Relaxed structures from a DFT study of these cases:
- an N dangling bond (backed by three Al) with added F near the interface of Al2O3 on Al0.25Ga0.75N(0001)
- an N dangling bond (backed by three Al) near the interface of Al2O3 on Al0.25Ga0.75N(0001)

They can include metastable forms and reference structures, such as a clean host or a free molecule. Learned potentials proposed many of the starting structures, and made any amorphous part.

A periodic cell (Al71FGa56H3N75O79), relaxed in HSE06:
285
Lattice="11.4785 0 0 -0.4415 11.47 0 -0.3357 -0.4538 23.5157" pbc="T T T"
N 3.495 0.89 0.022
N 5.579 3.181 0.052
N 2.53 4.002 0.125
N 10.957 4.805 0.128
N 7.839 5.489 0.081
N 0.806 10.097 0.074
N 0.355 1.687 0.208
N 8.725 2.401 0.158
N 4.704 6.298 0.214
N 6.92 8.591 0.18
N 3.945 9.335 0.25
N 1.732 7.088 0.288
N 10.036 7.85 0.325
N 9.111 10.927 0.333
N 6.541 0.193 0.465
Ga 2.179 2.184 0.728
Ga 7.348 3.719 0.695
Al 5.14 1.496 0.768
Ga 10.479 3.019 0.755
Ga 4.32 4.471 0.77
Ga 1.226 5.261 0.813
Ga 9.567 6.005 0.808
Ga 6.537 6.76 0.78
Ga 2.567 10.63 0.765
Ga 10.96 11.342 0.812
Al 8.332 0.741 0.931
Al 3.481 7.579 0.853
Ga 0.35 8.358 0.855
Ga 8.663 9.096 0.898
Al 5.658 9.801 0.869
N 5.164 1.402 2.7
N 2.151 2.174 2.706
N 10.514 2.976 2.712
N 7.397 3.728 2.699
N 4.314 4.496 2.733
N 6.52 6.805 2.739
N 3.397 7.57 2.74
N 2.551 10.675 2.728
N 8.253 0.691 2.796
N 1.241 5.308 2.766
N 9.61 6.019 2.767
N 0.39 8.312 2.798
N 8.723 9.096 2.818
N 5.66 9.901 2.751
N 10.948 11.375 2.756
Ga 5.638 3.205 3.334
Ga 2.548 3.981 3.35
Al 6.504 0.191 3.358
Al 3.435 0.935 3.351
Ga 0.363 1.703 3.359
Ga 8.738 2.49 3.373
Ga 10.949 4.754 3.383
Ga 7.83 5.508 3.359
Ga 4.75 6.29 3.355
Al 1.68 7.051 3.379
Ga 10.066 7.81 3.385
Ga 6.954 8.582 3.41
Ga 3.865 9.374 3.355
Ga 0.808 10.119 3.401
Ga 9.17 10.888 3.409
N 6.522 0.183 5.253
N 3.402 0.901 5.265
N 0.312 1.726 5.318
N 8.784 2.483 5.328
N 5.644 3.219 5.29
N 2.544 3.98 5.302
N 10.928 4.711 5.344
N 7.811 5.548 5.315
N 4.794 6.319 5.313
N 1.665 7.04 5.278
N 10.035 7.842 5.337
N 3.841 9.392 5.304
N 0.826 10.131 5.347
N 6.988 8.567 5.36
N 9.175 10.84 5.357
Ga 8.288 0.684 5.932
Ga 5.174 1.434 5.908
Ga 7.415 3.74 5.925
Ga 4.319 4.511 5.896
Ga 9.604 6.029 5.924
Al 6.53 6.809 5.912
Ga 3.429 7.586 5.918
Ga 0.347 8.331 5.939
Al 8.736 9.087 5.938
Ga 5.633 9.871 5.921
Al 2.551 10.635 5.93
Ga -0.087 -0.077 5.969
Ga 2.095 2.197 5.951
Al 10.507 2.963 5.954
Ga 1.223 5.258 5.952
N 4.271 4.499 7.835
N 6.535 6.81 7.8
N 8.755 9.101 7.832
N 2.569 10.61 7.829
N -0.054 -0.048 7.925
N 8.287 0.709 7.889
N 5.162 1.448 7.857
N 2.06 2.231 7.927
N 10.502 2.908 7.863
N 7.439 3.704 7.875
N 1.253 5.23 7.928
N 9.62 6.015 7.865
N 3.435 7.626 7.87
N 0.35 8.319 7.888
N 5.588 9.879 7.866
Ga 5.628 3.239 8.443
Ga 4.76 6.302 8.416
Ga 6.963 8.621 8.442
Ga 6.503 0.196 8.506
Ga 3.397 0.925 8.513
Al 0.333 1.693 8.548
Al 8.751 2.453 8.463
Al 2.574 3.974 8.482
Ga 10.909 4.722 8.507
Ga 7.843 5.527 8.471
Ga 1.681 7.056 8.508
Ga 10.06 7.796 8.508
Al 3.859 9.382 8.471
Ga 0.811 10.097 8.539
Ga 9.197 10.889 8.504
N 8.779 2.474 10.344
N 4.772 6.281 10.335
N 5.605 3.272 10.377
N 2.654 3.982 10.392
N 7.813 5.539 10.418
N 6.941 8.701 10.375
N 3.857 9.416 10.367
N 6.464 0.209 10.467
N 3.369 0.894 10.481
N 0.306 1.684 10.497
N 10.878 4.701 10.477
N 1.696 7.031 10.481
N 10.064 7.762 10.454
N 0.853 10.045 10.503
N 9.217 10.886 10.45
Ga 7.406 3.719 10.919
Ga 1.237 5.202 10.891
Ga 5.125 1.515 11.029
Al 10.46 2.935 11.043
Al 4.386 4.563 10.986
Ga 6.506 6.869 10.96
Ga 3.498 7.599 10.971
Ga 8.75 9.109 11.003
Al 5.596 9.91 10.99
Ga 8.285 0.692 11.057
Ga 2.087 2.233 11.069
Ga 0.342 8.257 11.147
Al 2.556 10.603 11.111
Ga -0.056 -0.182 11.185
Ga 9.54 6.013 11.173
H 8.328 0.724 12.597
O 4.74 4.76 12.75
O 1.158 4.989 12.719
O 6.609 7.35 12.723
O 5.335 9.908 12.729
O 4.739 2.019 12.847
O 7.335 3.362 12.75
O 3.884 7.479 12.771
O 9.078 8.957 12.823
O 10.406 2.974 12.868
O 2.593 10.785 12.905
O 1.878 2.429 12.99
O 9.007 6.11 13.004
O 0.239 7.871 13.048
O -0.238 10.726 12.989
Al 5.692 3.379 13.629
Al 8.167 7.645 13.558
Al 8.757 2.84 13.747
Al 0.51 3.564 13.668
Al 5.329 8.293 13.693
Al 3.998 6.038 13.794
Al 0.838 6.368 13.786
Al 4.166 10.734 13.835
Al 10.583 9.192 13.947
Al 3.327 2.158 13.985
Al 1.143 11.151 14.189
O 8.695 1.272 14.625
O -0.365 5.346 14.59
O 2.414 6.167 14.644
O 5.551 0.396 14.818
O 4.155 3.526 14.841
Al 9.333 5.699 14.793
O 6.974 8.559 14.751
O 5.112 6.777 14.906
O 4.249 9.303 14.864
O 3.107 0.678 14.989
O 9.025 3.949 15.045
O 9.597 7.596 14.986
O 0.445 0.796 15.066
O 6.695 2.901 15.085
O 0.751 9.645 15.119
O 9.485 10.19 15.116
Al 10.173 0.442 15.262
Al 7.052 1.076 15.442
O 0.845 3.349 15.4
O 7.525 5.846 15.526
Al 8.017 9.535 15.839
Al 6.516 7.234 16.001
Al 7.505 4.133 16.178
Al -0.119 4.737 16.327
Al 4.523 0.745 16.355
Al 2.358 6.342 16.415
O 7.276 11 16.405
Al 0.55 1.929 16.556
Al 4.356 3.855 16.583
Al 4.031 9.023 16.552
O 2.516 8.095 16.721
O 10.315 1.28 16.781
O 9.748 5.681 16.81
Al 0.993 9.102 16.767
O 0.74 6.141 16.856
Al 9.646 7.461 16.909
O 6.157 1.318 17.042
O 7.988 8.164 16.976
O 3.821 2.258 17.123
O 5.933 4.41 17.225
O 5.311 7.939 17.21
O 3.265 5.102 17.28
O 10.81 8.768 17.291
O 3.954 10.652 17.298
O -0.207 3.409 17.552
O 8.493 3.699 17.661
Al 7.166 0.263 17.935
O 1.514 1.329 17.995
Al 9.608 2.38 17.95
O 1.562 9.803 18.357
O 8.487 1.097 18.641
Al 9.079 5.238 18.558
Al 3.244 2.233 18.793
O 9.719 7.098 18.852
Al 5.053 7.569 18.927
Al 5.884 4.539 19.045
Al 10.293 9.223 18.956
Al 1.526 -0.084 19.1
O 5.908 10.672 19.093
O 2.092 3.589 19.216
Al 2.923 5.21 19.241
O 3.728 8.71 19.245
O 8.691 10.014 19.172
Al 4.074 10.554 19.212
O -0.63 10.932 19.181
Al 0.266 3.364 19.339
O 4.638 5.911 19.289
O 1.677 6.554 19.35
O 3.391 0.532 19.461
O 10.546 2.062 19.482
O 4.753 3.211 19.521
O 10.642 4.841 19.498
Al 1.935 8.356 19.522
Al 9.84 0.389 19.559
O 7.523 5.099 19.574
Al -0.19 6.571 19.686
Al 7.13 9.552 19.694
O 6.482 7.973 19.789
O 0.11 8.424 19.938
O 1.575 -0.346 21.023
O 6.761 2.187 21.147
O 3.911 10.497 21.142
O 0.542 3.525 21.226
O 3.031 5.041 21.178
O 9.273 0.521 21.284
O 2.026 8.561 21.349
O 3.407 2.203 21.438
Al 5.213 2.887 21.398
O 5.768 4.708 21.432
Al 3.178 0.374 21.538
O 8.961 3.777 21.495
Al 7.58 5.01 21.505
O 10.819 6.295 21.457
O 7.326 9.57 21.451
O 8.02 6.805 21.608
O 4.812 7.559 21.599
O 10.043 9.201 21.637
Al 0.47 9.517 21.632
Al 10.601 4.478 21.724
Al 6.627 7.954 21.736
Al 8.338 2.051 21.768
Al 2.235 3.553 21.752
Al 4.446 5.822 21.859
Al 3.65 8.911 21.893
Al 9.619 7.459 22.009
Al 8.748 10.391 22.025
F 6.354 -0.085 22.542
H 0.014 1.211 22.704
H 1.365 6.659 22.785

A periodic cell (Al71FGa56H3N75O79, charge -1, net moment 1 μB), relaxed in HSE06:
285
Lattice="11.4785 0 0 -0.4415 11.47 0 -0.3357 -0.4538 23.5157" pbc="T T T"
N 3.46 0.894 0.023
N 5.568 3.177 0.053
N 2.517 4.005 0.137
N 7.82 5.489 0.098
N 0.795 10.102 0.083
N 0.334 1.693 0.229
N 8.74 2.466 0.236
N 10.956 4.817 0.156
N 4.685 6.296 0.228
N 6.902 8.584 0.184
N 1.714 7.09 0.298
N 10.021 7.848 0.324
N 3.918 9.317 0.263
N 9.12 10.905 0.371
N 6.423 0.14 0.678
Ga 2.152 2.183 0.732
Ga 7.343 3.725 0.716
Al 8.233 0.723 0.795
Al 5.117 1.48 0.757
Ga 10.47 3.033 0.788
Ga 4.31 4.464 0.778
Ga 1.216 5.267 0.828
Ga 9.551 6.01 0.809
Ga 6.526 6.759 0.787
Ga 2.552 10.628 0.769
Ga 10.934 11.341 0.82
Al 3.459 7.575 0.864
Ga 0.329 8.363 0.853
Ga 8.65 9.099 0.898
Al 5.63 9.782 0.895
N 5.13 1.416 2.716
N 2.134 2.174 2.715
N 10.511 2.982 2.743
N 7.375 3.73 2.721
N 4.298 4.495 2.742
N 2.537 10.671 2.737
N 8.239 0.69 2.755
N 1.228 5.308 2.782
N 9.596 6.018 2.777
N 6.505 6.795 2.751
N 3.376 7.561 2.753
N 0.375 8.31 2.803
N 8.705 9.087 2.826
N 5.633 9.857 2.789
N 10.94 11.375 2.772
Al 6.495 0.183 3.3
Ga 8.72 2.467 3.344
Ga 5.622 3.203 3.341
Al 3.415 0.934 3.355
Ga 0.348 1.7 3.366
Ga 2.534 3.977 3.354
Ga 10.934 4.756 3.394
Ga 7.817 5.503 3.366
Ga 4.736 6.287 3.359
Al 1.662 7.049 3.386
Ga 10.05 7.811 3.385
Ga 6.944 8.568 3.421
Ga 3.843 9.364 3.367
Ga 0.791 10.119 3.403
Ga 9.14 10.899 3.376
N 6.508 0.179 5.229
N 3.386 0.897 5.273
N 0.301 1.723 5.329
N 8.771 2.478 5.321
N 5.63 3.218 5.3
N 2.532 3.977 5.311
N 7.799 5.547 5.326
N 4.781 6.316 5.322
N 1.652 7.037 5.288
N 10.023 7.84 5.343
N 3.822 9.387 5.318
N 9.16 10.838 5.347
N 10.915 4.712 5.358
N 6.978 8.559 5.374
N 0.812 10.127 5.354
Ga 8.272 0.68 5.912
Ga 5.167 1.425 5.894
Al 10.49 2.959 5.947
Ga 7.407 3.733 5.918
Ga 4.307 4.508 5.898
Ga 9.592 6.03 5.926
Al 6.519 6.806 5.918
Ga 3.417 7.582 5.922
Ga 0.334 8.329 5.94
Al 8.724 9.089 5.931
Ga 5.622 9.874 5.906
Al 2.535 10.632 5.933
Ga 11.373 -0.081 5.96
Ga 2.083 2.194 5.953
Ga 1.211 5.255 5.955
N 4.262 4.497 7.841
N 6.525 6.808 7.807
N 8.745 9.1 7.832
N 2.557 10.608 7.834
N -0.066 -0.05 7.923
N 8.276 0.706 7.882
N 5.153 1.444 7.853
N 2.051 2.229 7.932
N 10.492 2.906 7.864
N 7.43 3.702 7.876
N 1.244 5.227 7.935
N 9.609 6.014 7.871
N 3.425 7.622 7.877
N 0.34 8.316 7.891
N 5.578 9.879 7.86
Ga 5.62 3.233 8.437
Ga 4.751 6.298 8.418
Ga 6.952 8.622 8.437
Ga 6.495 0.193 8.498
Ga 3.39 0.922 8.509
Al 0.323 1.689 8.542
Al 8.741 2.449 8.456
Al 2.566 3.97 8.482
Ga 10.899 4.719 8.504
Ga 7.833 5.523 8.47
Ga 1.672 7.055 8.508
Ga 10.049 7.795 8.506
Al 3.852 9.38 8.466
Ga 0.799 10.096 8.536
Ga 9.186 10.889 8.497
N 8.773 2.472 10.341
N 4.765 6.278 10.338
N 5.599 3.268 10.376
N 2.65 3.979 10.392
N 7.804 5.537 10.421
N 6.932 8.703 10.374
N 3.852 9.416 10.363
N 9.21 10.885 10.447
N 6.459 0.208 10.461
N 3.364 0.89 10.479
N 0.3 1.681 10.495
N 10.87 4.7 10.477
N 1.69 7.03 10.481
N 10.056 7.76 10.454
N 0.845 10.042 10.501
Ga 7.399 3.715 10.917
Ga 1.231 5.2 10.884
Ga 5.121 1.51 11.025
Al 10.455 2.932 11.038
Al 4.382 4.559 10.986
Ga 6.499 6.871 10.961
Ga 3.492 7.601 10.967
Ga 8.742 9.109 11
Al 5.588 9.914 10.992
Ga 8.278 0.69 11.054
Ga 2.082 2.228 11.065
Ga 0.335 8.254 11.144
Al 2.549 10.598 11.105
Ga -0.063 -0.186 11.183
Ga 9.532 6.011 11.172
H 8.317 0.723 12.594
O 7.332 3.353 12.749
O 4.745 4.754 12.749
O 1.162 4.986 12.71
O 6.602 7.364 12.722
O 5.32 9.931 12.731
O 4.743 2.002 12.849
O 3.888 7.49 12.765
O 9.073 8.958 12.819
O 10.408 2.969 12.862
O 2.582 10.774 12.896
O 1.884 2.423 12.985
O 8.999 6.112 13.003
O 0.236 7.864 13.043
O -0.243 10.72 12.987
Al 5.695 3.364 13.634
Al 8.162 7.648 13.558
Al 8.758 2.836 13.744
Al 0.513 3.564 13.659
Al 5.324 8.316 13.694
Al 4.011 6.047 13.782
Al 0.842 6.363 13.782
Al 10.581 9.181 13.948
Al 4.15 10.767 13.852
Al 3.328 2.149 13.986
Al 1.148 11.131 14.18
O 8.712 1.27 14.621
O -0.367 5.335 14.572
O 2.427 6.165 14.623
O 5.582 0.396 14.837
O 4.163 3.513 14.838
Al 9.333 5.701 14.795
O 6.976 8.57 14.75
O 5.113 6.789 14.901
O 4.247 9.321 14.865
O 3.148 0.645 14.965
O 9.019 3.952 15.032
O 9.595 7.601 14.979
O 0.473 0.79 15.063
O 6.702 2.894 15.091
O 0.753 9.627 15.112
O 9.498 10.192 15.112
Al 10.196 0.443 15.256
O 0.87 3.351 15.382
Al 7.081 1.072 15.462
O 7.521 5.849 15.523
Al 8.033 9.534 15.839
Al 6.517 7.241 16.001
Al 7.508 4.134 16.178
Al -0.104 4.751 16.314
Al 4.568 0.741 16.376
Al 2.377 6.348 16.394
O 7.312 11.003 16.414
Al 0.574 1.94 16.553
Al 4.363 3.853 16.582
Al 4.039 9.036 16.555
O 2.535 8.095 16.708
O 10.335 1.304 16.76
O 9.756 5.683 16.79
O 0.747 6.177 16.801
Al 0.998 9.078 16.761
Al 9.648 7.458 16.917
O 7.986 8.159 16.97
O 6.2 1.306 17.07
O 3.85 2.25 17.118
O 5.938 4.408 17.225
O 5.308 7.943 17.205
O 3.259 5.095 17.257
O 10.812 8.761 17.283
O 3.981 10.656 17.314
O -0.171 3.43 17.531
O 8.51 3.7 17.646
Al 9.634 2.391 17.944
Al 7.221 0.249 17.961
O 1.561 1.319 17.967
O 1.571 9.785 18.343
Al 9.074 5.237 18.559
O 8.532 1.105 18.659
Al 3.246 2.227 18.785
O 9.707 7.095 18.838
Al 5.037 7.564 18.921
Al 10.303 9.24 18.948
Al 1.556 -0.092 19.082
Al 5.879 4.537 19.054
O 8.702 10.017 19.122
O 5.95 10.643 19.099
O -0.599 10.935 19.128
O 2.094 3.592 19.201
Al 2.918 5.211 19.245
Al 4.12 10.559 19.242
Al 0.276 3.406 19.337
O 4.62 5.907 19.266
O 1.671 6.56 19.343
O 3.734 8.727 19.264
O 10.614 2.076 19.432
O 3.417 0.523 19.465
O 4.733 3.22 19.514
O 10.645 4.86 19.464
Al 1.931 8.365 19.535
Al 9.912 0.418 19.565
O 7.523 5.078 19.566
Al -0.208 6.579 19.701
Al 7.171 9.483 19.662
O 6.485 7.917 19.757
O 0.1 8.425 19.938
O 1.585 -0.344 21.004
O 6.774 2.311 21.123
O 0.54 3.567 21.222
O 3.021 5.047 21.181
O 3.968 10.53 21.194
O 9.498 0.567 21.283
O 2.023 8.597 21.349
O 3.392 2.212 21.438
Al 5.199 2.913 21.405
O 5.745 4.737 21.427
O 7.373 9.467 21.404
O 8.971 3.746 21.516
Al 7.582 4.948 21.508
O 10.79 6.299 21.458
Al 3.174 0.38 21.552
O 8.013 6.76 21.612
O 4.799 7.562 21.595
O 10.016 9.238 21.639
Al 0.432 9.539 21.641
Al 6.626 7.908 21.731
Al 8.288 1.923 21.84
Al 2.223 3.562 21.767
Al 10.578 4.473 21.761
Al 4.428 5.833 21.878
Al 3.652 8.927 21.91
Al 9.591 7.49 22.003
Al 8.639 10.483 22.054
F 7.467 0.174 22.382
H -0.042 1.214 22.725
H 1.346 6.656 22.794

A periodic cell (Al71FGa56H3N75O79, charge -2), relaxed in HSE06:
285
Lattice="11.4785 0 0 -0.4415 11.47 0 -0.3357 -0.4538 23.5157" pbc="T T T"
N 3.466 0.891 0.027
N 5.568 3.172 0.044
N 2.519 4.003 0.145
N 7.819 5.486 0.101
N 0.796 10.103 0.089
N 0.336 1.693 0.238
N 8.739 2.462 0.237
N 10.959 4.816 0.169
N 4.685 6.296 0.236
N 6.898 8.584 0.185
N 1.717 7.09 0.305
N 10.021 7.848 0.328
N 3.92 9.321 0.269
N 9.12 10.904 0.366
Ga 2.161 2.176 0.744
Ga 7.342 3.717 0.722
Al 8.197 0.707 0.796
Al 5.157 1.44 0.782
Ga 10.464 3.026 0.799
Ga 4.316 4.457 0.788
Ga 1.22 5.267 0.84
Ga 9.549 6.01 0.816
Ga 6.527 6.765 0.796
Ga 2.56 10.63 0.781
Ga 10.927 11.341 0.828
N 6.438 0.144 0.895
Al 3.464 7.583 0.876
Ga 0.329 8.365 0.859
Ga 8.643 9.105 0.901
Al 5.641 9.83 0.911
N 5.058 1.488 2.746
N 2.11 2.18 2.725
N 7.369 3.725 2.728
N 4.288 4.511 2.749
N 2.539 10.674 2.749
N 8.303 0.705 2.769
N 10.509 2.992 2.752
N 1.224 5.309 2.792
N 9.593 6.018 2.784
N 6.508 6.778 2.758
N 3.362 7.555 2.761
N 0.372 8.31 2.81
N 8.702 9.084 2.832
N 5.613 9.77 2.817
N 10.945 11.37 2.779
Al 6.473 0.18 2.983
Al 3.399 0.948 3.371
Ga 0.334 1.701 3.369
Ga 8.72 2.464 3.354
Ga 5.607 3.213 3.357
Ga 2.531 3.977 3.357
Ga 10.932 4.757 3.398
Ga 7.814 5.492 3.369
Ga 4.732 6.294 3.362
Al 1.657 7.048 3.392
Ga 10.044 7.813 3.387
Ga 6.939 8.554 3.433
Ga 3.84 9.355 3.381
Ga 0.795 10.12 3.407
Ga 9.141 10.9 3.385
N 6.501 0.178 5.162
N 3.369 0.897 5.289
N 0.294 1.724 5.337
N 8.768 2.485 5.334
N 5.627 3.229 5.318
N 2.527 3.978 5.319
N 7.797 5.546 5.334
N 4.777 6.318 5.33
N 1.647 7.036 5.297
N 10.022 7.837 5.349
N 3.808 9.385 5.334
N 10.912 4.712 5.366
N 6.982 8.552 5.389
N 0.806 10.125 5.362
N 9.161 10.833 5.359
Ga 8.239 0.672 5.868
Ga 5.181 1.407 5.851
Ga 7.403 3.733 5.921
Ga 4.303 4.509 5.902
Ga 9.587 6.029 5.927
Al 6.516 6.806 5.921
Ga 3.415 7.584 5.926
Ga 0.33 8.329 5.941
Al 8.721 9.088 5.934
Ga 5.626 9.898 5.863
Al 2.53 10.632 5.937
Ga 11.365 -0.081 5.961
Ga 2.077 2.193 5.956
Al 10.483 2.957 5.951
Ga 1.207 5.254 5.957
N 5.15 1.442 7.838
N 4.256 4.497 7.848
N 6.52 6.804 7.814
N 8.744 9.098 7.838
N 5.574 9.879 7.845
N 2.551 10.607 7.84
N -0.069 -0.05 7.929
N 8.27 0.705 7.868
N 2.046 2.23 7.939
N 10.489 2.906 7.87
N 7.427 3.703 7.884
N 1.24 5.227 7.942
N 9.606 6.013 7.876
N 3.421 7.62 7.884
N 0.336 8.315 7.896
Al 8.735 2.442 8.446
Ga 5.615 3.226 8.425
Ga 4.747 6.297 8.418
Ga 6.944 8.626 8.424
Ga 6.491 0.191 8.478
Ga 3.393 0.924 8.497
Al 0.319 1.688 8.542
Al 2.561 3.97 8.482
Ga 10.894 4.718 8.504
Ga 7.829 5.522 8.47
Ga 1.668 7.055 8.508
Ga 10.045 7.795 8.505
Al 3.853 9.382 8.456
Ga 0.795 10.096 8.534
Ga 9.177 10.892 8.485
N 8.769 2.469 10.338
N 4.762 6.277 10.341
N 5.595 3.265 10.372
N 2.647 3.979 10.394
N 7.801 5.536 10.424
N 6.927 8.704 10.369
N 3.85 9.415 10.359
N 9.207 10.884 10.443
N 6.455 0.207 10.452
N 3.363 0.889 10.476
N 0.298 1.679 10.498
N 10.867 4.699 10.48
N 1.687 7.029 10.485
N 10.053 7.759 10.456
N 0.842 10.041 10.502
Ga 7.395 3.712 10.909
Ga 1.228 5.199 10.882
Ga 8.272 0.687 11.045
Ga 5.12 1.508 11.016
Al 10.45 2.93 11.034
Al 4.38 4.557 10.982
Ga 6.497 6.873 10.955
Ga 3.491 7.602 10.962
Ga 8.737 9.109 10.992
Al 5.584 9.915 10.985
Ga 2.082 2.226 11.059
Ga 0.332 8.254 11.142
Al 2.548 10.598 11.099
Ga -0.068 -0.187 11.177
Ga 9.529 6.01 11.171
H 8.307 0.718 12.586
O 7.331 3.353 12.745
O 4.744 4.752 12.749
O 1.161 4.984 12.709
O 6.601 7.366 12.718
O 5.317 9.934 12.728
O 4.745 1.998 12.847
O 3.888 7.493 12.762
O 9.071 8.959 12.815
O 10.406 2.967 12.861
O 2.579 10.771 12.892
O 1.886 2.42 12.983
O 8.996 6.113 13.004
O 0.235 7.862 13.044
O -0.246 10.718 12.985
Al 5.695 3.361 13.631
Al 8.161 7.649 13.554
Al 8.756 2.838 13.741
Al 0.515 3.559 13.653
Al 5.323 8.32 13.69
Al 4.013 6.049 13.776
Al 0.842 6.361 13.781
Al 10.579 9.179 13.944
Al 4.147 10.771 13.853
Al 3.33 2.146 13.983
Al 1.147 11.128 14.174
O 8.714 1.269 14.615
O -0.369 5.335 14.568
O 2.429 6.165 14.617
O 6.976 8.572 14.747
O 5.587 0.396 14.838
O 4.167 3.507 14.838
Al 9.331 5.703 14.796
O 5.114 6.791 14.897
O 4.249 9.324 14.865
O 3.154 0.639 14.959
O 9.017 3.954 15.029
O 9.594 7.606 14.976
O 0.476 0.791 15.056
O 6.705 2.892 15.089
O 0.754 9.627 15.109
O 9.5 10.194 15.107
Al 10.199 0.445 15.249
O 0.873 3.351 15.375
Al 7.086 1.071 15.462
O 7.518 5.847 15.522
Al 8.037 9.531 15.836
Al 6.517 7.242 15.999
Al 7.508 4.133 16.181
Al -0.102 4.753 16.309
Al 4.576 0.741 16.381
Al 2.381 6.348 16.39
O 7.319 11.001 16.411
Al 0.578 1.941 16.55
Al 4.368 3.851 16.584
Al 4.041 9.037 16.558
O 10.336 1.308 16.75
O 2.537 8.095 16.698
O 9.757 5.685 16.782
O 0.749 6.182 16.789
Al 0.999 9.078 16.76
Al 9.649 7.458 16.92
O 7.986 8.157 16.965
O 6.211 1.304 17.072
O 3.858 2.248 17.12
O 5.942 4.403 17.229
O 3.263 5.094 17.247
O 5.31 7.941 17.202
O 10.812 8.764 17.279
O 3.989 10.656 17.312
O -0.165 3.431 17.522
O 8.517 3.701 17.642
Al 9.643 2.393 17.941
Al 7.233 0.245 17.963
O 1.563 1.313 17.954
O 1.576 9.784 18.338
Al 9.076 5.239 18.562
O 8.544 1.105 18.657
Al 3.263 2.232 18.796
O 9.706 7.097 18.832
Al 5.041 7.563 18.922
Al 10.306 9.242 18.949
Al 1.566 -0.091 19.078
Al 5.883 4.534 19.068
O 8.704 10.016 19.109
O 5.956 10.642 19.098
O -0.591 10.936 19.118
O 2.098 3.593 19.19
O 3.736 8.726 19.249
Al 4.124 10.559 19.248
Al 0.282 3.416 19.335
Al 2.924 5.209 19.253
O 4.621 5.906 19.256
O 1.678 6.558 19.339
O 10.628 2.081 19.422
O 10.655 4.869 19.441
O 3.42 0.523 19.453
O 4.733 3.22 19.518
Al 1.935 8.365 19.537
Al 9.929 0.424 19.566
O 7.528 5.077 19.564
Al -0.206 6.581 19.701
Al 7.177 9.479 19.665
O 6.489 7.916 19.753
O 0.106 8.42 19.927
O 1.59 -0.344 21
O 6.792 2.351 21.121
O 0.546 3.583 21.219
O 3.026 5.046 21.183
O 3.962 10.527 21.184
O 9.54 0.572 21.281
O 2.026 8.599 21.348
O 3.389 2.211 21.434
Al 5.208 2.915 21.446
O 5.745 4.747 21.423
O 7.388 9.46 21.402
O 8.986 3.752 21.515
Al 7.587 4.939 21.519
O 10.789 6.298 21.454
Al 3.175 0.378 21.573
O 8.015 6.757 21.611
O 4.798 7.565 21.59
O 10.024 9.237 21.63
Al 6.629 7.91 21.748
Al 0.436 9.543 21.653
Al 2.226 3.563 21.78
Al 10.585 4.474 21.785
Al 8.289 1.907 21.85
Al 4.428 5.838 21.892
Al 3.654 8.932 21.927
Al 9.591 7.492 22.008
Al 8.637 10.497 22.056
F 7.502 0.194 22.33
H -0.046 1.211 22.736
H 1.349 6.656 22.802
